| crystal | system | theory | remark | bond distance of the new Ru-O bond in the final state [Å] |
|---|---|---|---|---|
| amorphous TiO2 with 4.1 OH per nm² | reaction Ru(chd)(CO)3 → Ru(chd)(CO)2* + CO (Ru(chd)(CO)3 = tricarbonyl(1,3-cyclohexadiene)ruthenium), 1.46 nm² cell | r2SCAN+rVV10 | one patch of a glass that a learned potential made | 2.26 |